WC gives monoclinic TaW₃Mo₂ (Cm) a DOS near E_F (about ±0.2 eV) of 0.420 states/eV per atom. TPSS gives tetragonal LuAg₂ (I4/mmm) a DOS near E_F (about ±0.2 eV) of 0.358 states/eV per atom and a mean Fermi velocity ⟨v_F⟩ of 6.620 10⁵ m/s. PBEsol gives hexagonal TiS (P6₃/mmc) (uniaxial strain ε = -1% along [0001]) a DOS near E_F (about ±0.2 eV) of 0.644 states/eV per atom and a mean Fermi velocity ⟨v_F⟩ of 2.762 10⁵ m/s. PBEsol predicts that orthorhombic Mn₃PtPdNi (Pmm2) (remark: not the ground state) has a DOS near E_F (about ±0.2 eV) of 0.506 states/eV per atom, a spin polarization ratio near the Fermi energy of -39.71 % and a largest atomic spin magnetic moment of 3.965 μ_B. r²SCAN gives monoclinic PtNi₃Ge₄ (Pm) (biaxial ε_∥ = +0.5%, (100) plane) a DOS near E_F (about ±0.2 eV) of 0.340 states/eV per atom. BLYP gives K2PbCuI6 (Fm-3m) (remark: doubtful) a DOS near E_F (about ±0.2 eV) of 0.338 states/eV per atom. PBEsol gives CuCo2BiO4 (C2/m) (remark: doubtful) a DOS near E_F (about ±0.2 eV) of 0.357 states/eV per atom. LAK predicts that orthorhombic NbZr₃N₄ (Cmmm) (sheared by +6.75% between the [001] and [100] axes) has a DOS near E_F (about ±0.2 eV) of 0.392 states/eV per atom, a strain energy E_s of 37.81 meV/atom and a shear stress τ of 14.88 GPa. rSCAN predicts that rhombohedral HfZr₂Ta₂N₅ (R3̄m) has a DOS near E_F (about ±0.2 eV) of 0.329 states/eV per atom. r²SCAN gives orthorhombic ordered Sn₀.₅Ge₀.₅ (Imm2) (uniaxial strain ε = -2% along [010]) a DOS near E_F (about ±0.2 eV) of 0.062 states/eV per atom, a strain energy E_s of 3.392 meV/atom and a stress along the uniaxial loading direction (positive for tension) of -1.829 GPa. RPBE gives rhombohedral TaTiSi₂ (R3̄m) (-3% biaxial strain in (0001), no Poisson relaxation) a DOS near E_F (about ±0.2 eV) of 0.546 states/eV per atom and a mean Fermi velocity ⟨v_F⟩ of 4.307 10⁵ m/s. PW91 gives tetragonal WAs (I4₁md) a DOS near E_F (about ±0.2 eV) of 0.642 states/eV per atom and a mean Fermi velocity ⟨v_F⟩ of 4.012 10⁵ m/s.